DFT results

| formula | system | functional | remark | result |
|---|---|---|---|---|
| N on O's site near the interface of amorphous Al2O3 on amorphous InGaZnO4 | 0.2 Å into the amorphous InGaZnO4 from interface 1 | HISS | one site in one model; the glass itself may hold the carrier; includes a wider rearrangement of the stack; its depth differs with its charge; the same calculation in HSE06 missed its lab check | transition level above valence band of amorphous InGaZnO4 (+5/0) 2.75 eV; transition level above valence band of amorphous InGaZnO4 (+4/-1) 2.90 eV |
| C_O accompanied by added H near the interface of an a-SiO$_{2}$ layer on a-InGaZnO$_{4}$ (model #2) | 3.7 Å from interface 1 on the amorphous InGaZnO$_{4}$ side | TASK | one site in one model; a metastable level in HSE06; the glass itself may hold the carrier; includes a wider rearrangement of the stack; the same calculation in HSE06 missed its lab check | transition level above valence band of amorphous InGaZnO4 (+1/0) 1.73 eV; transition level above valence band of amorphous InGaZnO4 (0/-1) 0.88 eV |